First-principles data

* rhombohedral UYS2 in R-3m: r2SCAN meta-GGA largest atomic moment 2.44 μB, magnetisation 0.40 T, size of the spin polarisation at Fermi level 24 %, lead of parallel spins over the best other order 9 meV per magnetic atom
* Hf2VN3 in Immm: r2SCAN meta-GGA magnetic moment 0.4 μB per atom
* LiLu5Ti2O12 in P-1: r2SCANh formation energy -3.6 eV per atom
* Y2Te3 in P21/m: DFT (PBE) magnetic moment 0.0 μB per atom
* WB in Fm-3m: r2SCAN meta-GGA magnetic moment 0.0 μB per atom
* monoclinic V2O5 (divanadium pentoxide) in Cc: r2SCAN meta-GGA density 2.26 g/cm³, cohesive energy 5.80 eV/atom; vs measured: V2O5 (Pmmn): cohesive energy 5.56 eV per atom; V2O5 (rhombic, Pmmn): density 3.357 g/cm³ (291 K)
* orthorhombic ScLuS3 in Pnma: r2SCAN meta-GGA volume 21 Å³ per atom
* orthorhombic Sc2YCeO6 in Pmn21: r2SCAN+U density 5.42 g/cm³, energy above competing phases 13 meV/atom
* monoclinic VLiK2O4 in C2/m: r2SCAN meta-GGA electronic permittivity by r2SCAN 2.78
* rhombohedral Au5K2Cs3 in R-3m: r2SCAN meta-GGA magnetic moment 0.0 μB per atom
* Hg3Cd in Fm-3m: r2SCAN meta-GGA density 11.85 g/cm³, cohesive energy 0.58 eV/atom, states at Fermi level 0.259 per eV per atom
* CuMoI4 in Pmc21: HSE06+D3 magnetic moment 0.0 μB per atom